Computed values

low-density amorphous structure of InGaZnO4 at 5.24 grams per cubic centimetre, O atom (neighbours In at 2.07 Å (which has 4 O), Ga at 2.07 Å (5 O), Zn at 2.09 Å (4 O), Zn at 2.13 Å (3 O); 2.93 Å from the defect) at an O vacancy (charge +1; the missing O was bonded to 1 In and 2 Zn; nearest metals Zn at 1.7 Å, In at 2.2 Å, Zn at 2.3 Å, Zn at 3.7 Å and In at 4.0 Å) | HSE06 on r2SCAN geometries (remark: a learned potential made the glass; this form is never the stable one in HSE06) | net s spin on the atom (in its PAW sphere): 0.003 electrons | net p spin on the atom (in its PAW sphere): 0.037 electrons
In-Ga-Zn oxide (amorphous, 4:2:3 metal atomic ratio), Ga atom (neighbours O at 1.82, 1.85 and 1.87 Å; nearest metal In at 3.10 Å; 1.72 Å from the defect) with the most spin in its sphere at an O vacancy (charge +1; the missing O was bonded to 1 In, 1 Ga and 1 Zn; nearest metals Ga at 1.7 Å, In at 2.3 Å, Zn at 2.4 Å, In at 2.9 Å and Zn at 3.2 Å) | LAK on r2SCAN geometries (remark: a learned potential made the glass; it may ionize in a larger cell; this form is never the stable one in HSE06) | net s spin on the atom (in its PAW sphere): 0.091 electrons | net p spin on the atom (in its PAW sphere): 0.090 electrons | net d spin on the atom (in its PAW sphere): 0.006 electrons
In-Ga-Zn oxide (amorphous, 1:2:1 metal atomic ratio), Ga atom (neighbours O at 1.82, 1.89, 1.90 and 1.92 Å; nearest metal Zn at 3.03 Å; 4.65 Å from the defect) at an O vacancy (charge +1; the missing O was bonded to 2 Ga and 1 Zn; nearest metals Ga at 1.6 Å, Zn at 2.6 Å, Ga at 2.7 Å, Ga at 2.9 Å and Ga at 3.1 Å) | LAK on r2SCAN geometries (remark: a learned potential made the glass; this form is never the stable one in HSE06) | net s spin on the atom (in its PAW sphere): 0.005 electrons | net p spin on the atom (in its PAW sphere): 0.004 electrons | net d spin on the atom (in its PAW sphere): 0.002 electrons